First-principles data

| formula | space group | functional | Rh 4d orbital occupancy per atom | Rh 4d-band center vs. E$_F$ (occupied states) [eV] | Zn 3d orbital occupancy per atom | Zn 3d-band center vs. E$_F$ (occupied states) [eV] | Ga 4s orbital occupancy per atom | Ga 4s-band center vs. E$_F$ (occupied states) [eV] |
|---|---|---|---|---|---|---|---|---|
| MgRh4Zn2Ga | P4/mmm | r2SCAN meta-GGA | 8.7 | -2.05 | 10 | -6.77 | 1.2 | -7.07 |